DFT results

r2SCAN meta-GGA run on MgAl2SnN4 (space group P-421c) finished: E_f = -0.97 eV per atom
r2SCAN meta-GGA run on HfO2 (space group P42/nmc) finished: ρ = 10.50 g cm⁻³, cohesive energy per atom = 7.77 eV per atom; vs experimental value: HfO2 (phase not stated): density = 10.2 g/cm³, cohesive energy = 7.815 eV per atom (heats of formation)
r2SCAN meta-GGA run on ScZr2N (space group P-3m1) finished: bulk elastic modulus = 113 GPa
r2SCAN meta-GGA run on ZnBe3Te4 (space group Pmn21), (230) surface finished: ionization potential = 5.55 eV
r²SCAN+rVV10 run on CuSO3F (space group Pbca) finished: self-trapping energy of the hole polaron = 0.63 eV, position of the hole polaron level relative to the valence band edge = 1.23 eV
r²SCAN+rVV10 run on Y2Zr4C5F2 (space group R-3m) finished: average volume per atom = 13.6 Å^3/atom
r²SCAN+rVV10 run on Cs2Mg25H52 (space group P1) finished: net spin moment = 0.00 μB/atom
r²SCAN+rVV10 run on RbSi11P3 (space group P2/m) finished: ρ = 2.44 g cm⁻³, energy relative to competing phases = 37 meV/atom, cohesive energy per atom = 4.45 eV per atom